Simulation summary

r²SCAN (VASP) predicts that B on In's site at the intrinsic stacking fault on (111) in cubic InSb (space group F4̄3m, cubic) (charge state 0) (remark: not checked against measurements; the reference site may not be converged; no larger than its uncertainty) has a change in the fault energy per 1% of sites (of the In sites, estimated for a dilute random solution) of 0.3 mJ/m².
rev-vdW-DF2//r²SCAN+rVV10 predicts that the reaction BH3(g) → BH2* + H* (dissociative adsorption) at the two atoms of the upper terrace's last dimer (bare Si and bare Si) on clean Si(001)-2×1 with rebonded SB steps (4.73 nm² cell) (remark: not checked against measurements; the steps were kept buckled, though a level form with spins is lower in some methods) has an adsorption energy before reaction, E(adsorbed) − E(separated) of -1.90 eV and a reaction energy ΔE, separated reactants → product of -1.84 eV.
PBEsol + Landauer transport gives Mn substituting for Ni at the Σ3 (111)[1-10] symmetric tilt grain boundary in CsCl-type NiAl (1.76 solute atoms per nm²) (remark: the same calculation in r2SCAN missed its lab check on pure metals' clean boundaries; what a magnetic solute adds depends strongly on the functional; may not be converged) an AR_↑ of 1.49 fΩ m² and a spin-down resistance-area product of 2.58 fΩ m².
PBE0-D3(BJ)//ωB97X-D3(BJ) gives gas-phase OH⁺ formation via e⁻ + SnO(OH) → SnO + OH⁺ + 2e⁻ (remark: not checked against measurements) a thermodynamic threshold (T = 0 K) of 14.95 eV.